DFT results

We ran r2SCAN molecular dynamics on one impact of a neutral 25 eV Kr atom on GaN(0001) with three Cl for every four top Ga atoms (normal-incidence trajectory, lateral offset 1.42 Å from Cl (1.8 Å above top) and 0.16 Å from Ga (0.1 Å below top), T = 0 K) (remark: not checked against measurements; one trajectory, not a mean) and found that its number of original slab bonds still broken between the remaining atoms after relaxation is 6 and its bond formation count in the slab between the remaining atoms, after relaxing is 7.

When one impact of a neutral 25 eV Ar atom on Si(100)-(2×1), with one H on each dimer atom, after adding 2.5 HCl per nm² (perpendicular impact, aimed 0.89 Å laterally from a H atom lying 0.8 Å beneath the top and 0.40 Å from a Si atom 2.1 Å beneath the top, 0 K slab) is calculated with r2SCAN molecular dynamics (remark: not checked against measurements; a longer run might end differently; one trajectory, not a mean), the number of original slab bonds still broken between the remaining atoms after relaxation is 7 and the bond formation count in the slab between the remaining atoms, after relaxing is 7.

When one impact of a neutral 15 eV Ar atom on bare TiN(100) (incident along the normal, aimed at a point 0.1 Å from the highest Ti atom, on a line that passes 0.10 Å from Ti 0.2 Å below the top and 0.10 Å from N 2.2 Å below the top, slab at 0 K) is calculated with r2SCAN molecular dynamics (remark: not checked against measurements; one trajectory, not a mean), the number of slab bonds that remain broken is 0.00.

When one impact of a neutral 25 eV H atom on bare MgO(100) slab (incident along the normal, on a line that passes 1.09 Å from O at the top and 1.11 Å from Mg at the top, slab at 0 K) is calculated with r2SCAN molecular dynamics (remark: not checked against measurements; the slab is thin for this impact; one trajectory, not a mean), the number of slab bonds that remain broken is 0.00.

When one impact of a neutral 50 eV Ar atom on fluorinated monoclinic HfO<sub>2</sub>(-111) with 18.3 F per nm², after 4.6 exchanges per nm² of O for 2 F (perpendicular impact, aimed 0.85 Å laterally from a F atom lying 2.1 Å beneath the top and 1.61 Å from a Hf atom 2.9 Å beneath the top, 0 K slab) is calculated with r2SCAN molecular dynamics (remark: not checked against measurements; one trajectory, not a mean), the number of original slab bonds still broken between the remaining atoms after relaxation is 3 and the bond formation count in the slab between the remaining atoms, after relaxing is 3.

We ran r2SCAN molecular dynamics on one impact of a neutral 50 eV Ar atom on monolayer of MoS2 (incident at 75° from the normal, on a line that passes 1.18 Å from S at the top and 0.63 Å from S at the top, slab at 0 K) (remark: not checked against measurements; one trajectory, not a mean) and found that its number of slab bonds that remain broken is 0.00.